First-principles data

Q: What does r2SCAN ΔSCF on r2SCAN+rVV10 geometries give for an N atom (in C8H25N4Zr; bonded to H, 2 C and Zr; donating an H bond to O) of reacted Zr(NMe2)4 (turned into C8H25N4Zr (with H from the slab, on O)) on α-quartz SiO₂(0001) with a geminal silanol density of 9.7 nm⁻² (surface concentration Γ = 0.70 nm⁻²) (remark: not checked against measurements; other products may be lower)?
A: The N 1s core-level shift relative to N bonded to 2 C and Zr in gas-phase Zr(NMe2)4 is 2.35 eV, the initial-state N 1s binding-energy shift vs. N bound to 2 C and Zr in Zr(NMe2)4(g) is 2.35 eV and the final-state (screening) part of the N 1s shift (relative to N bonded to 2 C and Zr in gaseous Zr(NMe2)4) is 0.00 eV.